Ba₃ScRu₂O₉ (P3̄m1, No. 164), potassium substituting for barium (site 1 of 2), 1 in every 6 substituted; OFR2 (remark: doubtful: it includes the strain energy of another functional's geometry); ΔE_sub 2.90 eV
TiWMo₂Co₁₂ (P6̄m2, No. 187), vanadium substituting for molybdenum, 1 in every 6 substituted; optB88-vdW (remark: doubtful: it includes the strain energy of another functional's geometry); ΔE_sub -0.52 eV